DFT results

When the (1 1 0) surface of B20 NiSi (P213) (9.6 Å thick film) is calculated with DFT-PBE, the electron work function is 4.7 eV. Experiment gives NiSi (Pnma) a work function of 4.84 eV.
We ran DFT-PBEsol on a (11-20) film of NV (t ≈ 8 Å, outermost V atoms replaced with Ti) and found that its near-Fermi-level density of states (DOS, window half-width ≈ 0.2 eV) is 0.472 states/eV per atom, its spin polarisation of the electronic states near the Fermi level is 38.03 % and its largest local magnetic moment (spin contribution) is 0.360 μ_B.